Calculations on Ca2MgIn6 (P-3m1) with r²SCAN yield an elastic constant (C11) of 63.8 GPa, an elastic constant (C12) of 31.5 GPa, an elastic constant (C13) of 34.0 GPa, an elastic constant (C33) of 66.7 GPa, an elastic constant (C44) of 12.9 GPa and an elastic constant (C14) of -2.9 GPa.

Calculations on SrPr2Sc2O7 (I4/mmm) with r²SCAN yield an elastic constant (C11) of 264 GPa, an elastic constant (C12) of 75.3 GPa, an elastic constant (C13) of 105 GPa, an elastic constant (C33) of 267 GPa, an elastic constant (C44) of 65.7 GPa and an elastic constant (C66) of 71.9 GPa.

Calculations on tetragonal CaLa4Te5 (I4/mmm) with r2SCAN+rVV10 yield an elastic constant (C11) of 91.7 GPa, an elastic constant (C12) of 63.5 GPa, an elastic constant (C13) of 16.5 GPa, an elastic constant (C33) of 133 GPa, an elastic constant (C44) of 11.8 GPa and an elastic constant (C66) of 66.7 GPa.

Calculations on monoclinic La2Te4O11 (C2/c) with r²SCAN yield an elastic constant (C46) of -8.3 GPa.

With r²SCAN, we obtain for monoclinic Ca2NiCu (P2_1/m) an elastic constant (C46) of 0.3 GPa.

With r2SCAN+rVV10, we obtain for monoclinic C6H7NS (Pc) an elastic constant (C46) of 1.0 GPa.

Calculations on Sr3CuPtO6 (C2/c) with r²SCAN yield an elastic constant (C44) of 54.9 GPa, an elastic constant (C55) of 72.5 GPa, an elastic constant (C66) of 49.1 GPa, an elastic constant (C15) of 11.9 GPa, an elastic constant (C25) of -2.9 GPa and an elastic constant (C35) of -4.5 GPa.

With r²SCAN, we obtain for monoclinic PdAg2Au8 (C2/m) an elastic constant (C11) of 193 GPa, an elastic constant (C12) of 135 GPa, an elastic constant (C13) of 116 GPa, an elastic constant (C22) of 169 GPa, an elastic constant (C23) of 136 GPa and an elastic constant (C33) of 187 GPa.